formula	symmetry	method	formation energy [eV/atom]
VCuCs2Te3S	#2	r²SCAN	-0.90
ZrRu2Si	#225	r²SCAN	-0.79
Pt3Mg2O8	#12	r²SCAN	-1.34
ZnGaPS	R3m	r²SCAN	-0.73
Ca3VO4	Pm-3m	r²SCAN+U	-2.94
Ac2Ge2O7	#19	r²SCAN	-2.81
In4Ge4O13F	#44	r²SCAN+rVV10	-1.89
PtSb2Te5	R-3m	r²SCAN+rVV10	-0.21
Bi4Ag3La3	#220	r²SCAN+rVV10	-0.76
Al2Ga2Cu	#139	vdW-DF-cx	-0.01
HfSnO3	R-3	r²SCAN	-2.72
ZrYN2	#227	r²SCAN	-1.97